DFT results

Formula, Symmetry, Case, Theory, Calculated band gap [eV]
In2AlAs2Sb, "P-3m1, No. 164", -1.5% biaxial strain in the (0001) plane, r²SCAN+D4, 0.00
carbon subsulfide, "Cmce, No. 64", -, rev-vdW-DF2, 1.70